Calculated properties

- HfIr₃B₄ (P6₃/m, no. 176), neutral B on the Ir site, 32-atom cell, from the pure elements: r2SCAN formation enthalpy 2.76 eV